Calculated properties

Task: estimate the r2SCAN+rVV10 result for the vanadium cobalt silicide VCoSi (Pnma) (applied [001]–[010] shear of +1.12%).
Answer: density of states within about 0.4 eV of the Fermi level 0.618 states/eV per atom

Q: What does LDA give for D8m W$_5$Si$_3$ (+1% strain applied along the [001] axis)?
A: The density of states within about 0.4 eV of the Fermi level is 0.555 states/eV per atom, the energy relative to the unstrained cell is 1.672 meV/atom and the uniaxial stress, positive in tension is 3.283 GPa.

Task: estimate the PBE result for ZrPt3Se8 (C2/m) (-3% uniaxial strain along [001]).
Answer: density of states within about 0.4 eV of the Fermi level 0.245 states/eV per atom

Q: What does optB88-vdW give for the zirconium tantalum aluminum carbide ZrTaAlC (P$\bar{6}$m2)?
A: The density of states within about 0.4 eV of the Fermi level is 0.345 states/eV per atom.

Q: What does PBEsol give for the nickel copper antimonide NiCu$_8$Sb$_3$ (I$\bar{4}$m2) (-1% strain applied along the [001] axis)?
A: The density of states within about 0.4 eV of the Fermi level is 0.370 states/eV per atom, the energy relative to the unstrained cell is 0.525 meV/atom and the uniaxial stress, positive in tension is -0.996 GPa.

Q: What does PBEsol give for the tantalum niobium nitride TaNb$_2$N$_3$ (Amm2) (+2% uniaxial deformation along [100], cell otherwise fixed)?
A: The density of states within about 0.4 eV of the Fermi level is 0.196 states/eV per atom.

Task: estimate the PBE result for the iron nickel boride FeNi$_2$B$_3$ (C2/m) (applied [100]–[010] shear of +1.5%).
Answer: density of states within about 0.4 eV of the Fermi level 0.450 states/eV per atom, spin polarisation near the Fermi level -16.90 %, largest spin moment on one atom 0.745 μB, energy relative to the unstrained cell 0.845 meV/atom and shear stress 2.248 GPa

Task: estimate the PBEsol result for ordered NiGe$_{0.375}$Si$_{0.625}$ (Pm).
Answer: density of states within about 0.4 eV of the Fermi level 0.281 states/eV per atom

Task: estimate the LDA result for the cadmium nickel oxide CdNi$_2$O$_4$ (Fd$\bar{3}$m) ((110) biaxial strain, ε = +1.5%).
Answer: density of states within about 0.4 eV of the Fermi level 0.595 states/eV per atom, spin polarisation near the Fermi level 54.80 % and largest spin moment on one atom 0.703 μB

Task: estimate the LDA result for Cr2Nb2C3Si (P3m1) (+1% biaxial strain in the (0001) plane, other dimensions held).
Answer: density of states within about 0.4 eV of the Fermi level 0.740 states/eV per atom, spin polarisation near the Fermi level 14.65 %, largest spin moment on one atom 1.181 μB, energy relative to the unstrained cell 3.495 meV/atom and mean in-plane stress, positive in tension 5.566 GPa

Q: What does LDA give for Mg$_2$AsO$_5$ (Pnnm) (-3% strain applied along the [010] axis) (remark: doubtful)?
A: The density of states within about 0.4 eV of the Fermi level is 0.485 states/eV per atom.

Q: What does PBE give for Re$_2$Mo$_2$S$_7$Se (P3m1)?
A: The density of states within about 0.4 eV of the Fermi level is 0.440 states/eV per atom.

Task: estimate the r2SCAN result for ordered Ta$_{1.5}$Nb$_{0.5}$S$_5$ (Pmm2).
Answer: density of states within about 0.4 eV of the Fermi level 0.281 states/eV per atom

Task: estimate the PBE result for the hafnium vanadium hydride HfV$_2$H$_4$ (I4$_1$/a) (ε$_{biax}$ = -1.5% in the (001) plane, all other strains zero).
Answer: density of states within about 0.4 eV of the Fermi level 0.476 states/eV per atom, energy relative to the unstrained cell 4.805 meV/atom and mean in-plane stress, positive in tension -6.080 GPa

Q: What does r2SCAN give for Ca2Cu6P5 (I4/mmm) (+2% biaxial strain in the (001) plane)?
A: The density of states within about 0.4 eV of the Fermi level is 0.190 states/eV per atom.

Task: estimate the r2SCAN result for the cobalt nickel silicide Co$_3$Ni$_2$Si$_{10}$ (C2/m) (+2% strain applied along the [010] axis).
Answer: density of states within about 0.4 eV of the Fermi level 0.211 states/eV per atom

Q: What does TPSS give for the molybdenum phosphide MoP (P6$_3$/mmc) (relaxed from P63/mmc)?
A: The density of states within about 0.4 eV of the Fermi level is 0.409 states/eV per atom.

Task: estimate the rev-vdW-DF2 result for ordered TiS$_{0.25}$Se$_{1.75}$ (P3m1) (lattice parameters set to Mo$_4$SSe$_7$ values).
Answer: density of states within about 0.4 eV of the Fermi level 0.502 states/eV per atom

Task: estimate the PBE result for AlTi$_6$SiC$_4$ (P$\bar{6}$m2) (-1% strain applied along the [11$\bar{2}$0] axis).
Answer: density of states within about 0.4 eV of the Fermi level 0.323 states/eV per atom, energy relative to the unstrained cell 1.343 meV/atom and uniaxial stress, positive in tension -3.303 GPa

Task: estimate the PBE result for NaCl-type LaS.
Answer: density of states within about 0.4 eV of the Fermi level 0.541 states/eV per atom

Task: estimate the PBEsol result for the indium gold antimonide In$_5$Au$_2$Sb$_7$ (R3m).
Answer: density of states within about 0.4 eV of the Fermi level 0.303 states/eV per atom

Task: estimate the PBEsol result for the thorium molybdenum boride ThMoB$_4$ (Cmmm).
Answer: density of states within about 0.4 eV of the Fermi level 0.340 states/eV per atom, shear modulus (Hill average) 197.2 GPa, Young's modulus (Hill average) 462.3 GPa, Poisson's ratio (Hill average) 0.172, longitudinal speed of sound in a polycrystal 7.341 km/s and transverse speed of sound in a polycrystal 4.619 km/s

Task: estimate the LDA result for RuCo2NiSi8 (Cm) (at 4 GPa).
Answer: density of states within about 0.4 eV of the Fermi level 0.344 states/eV per atom

Task: estimate the LDA result for ordered Si$_{2.5}$Ge$_{0.5}$Sb$_4$ (Pm) (+2% strain applied along the [100] axis) (remark: doubtful).
Answer: density of states within about 0.4 eV of the Fermi level 0.302 states/eV per atom

Q: What does PBEsol give for HfZr2TaN4 (P3m1) (-1.5% biaxial strain in the (0001) plane, other dimensions held)?
A: The density of states within about 0.4 eV of the Fermi level is 0.317 states/eV per atom.

Task: estimate the LAK result for NbMo3Se8 (Pmm2) (-2.25% biaxial strain in the (001) plane) (remark: doubtful).
Answer: density of states within about 0.4 eV of the Fermi level 0.248 states/eV per atom

Q: What does TPSS give for V5B2Si (I4/mcm)?
A: The density of states within about 0.4 eV of the Fermi level is 0.471 states/eV per atom.

Q: What does PBEsol give for S$_2$MoO$_9$ (Cmmm)?
A: The density of states within about 0.4 eV of the Fermi level is 0.253 states/eV per atom.

Task: estimate the PBEsol result for the hafnium titanium carbide Hf$_2$TiC$_3$ (P2/m) (ε$_{biax}$ = -3.6% in the (001) plane, all other strains zero).
Answer: density of states within about 0.4 eV of the Fermi level 0.143 states/eV per atom and mean in-plane stress, positive in tension -26.26 GPa

Task: estimate the PBE+D3(BJ) result for Zr4SSe6Te (P3m1) (+0.5% biaxial strain in the (0001) plane).
Answer: density of states within about 0.4 eV of the Fermi level 0.171 states/eV per atom, energy relative to the unstrained cell 0.473 meV/atom and mean in-plane stress, positive in tension 0.581 GPa

Q: What does r2SCAN give for IrPt4Al7 (P2/m)?
A: The density of states within about 0.4 eV of the Fermi level is 0.288 states/eV per atom.

Q: What does LDA give for pyrite-type SiP2 (Pa-3)?
A: The density of states within about 0.4 eV of the Fermi level is 0.129 states/eV per atom.